First-principles data

Calculations on Rb₆H₄ClF [C2/m, #12] with HSE06 hybrid DFT yield a computed band gap of 4.20 eV.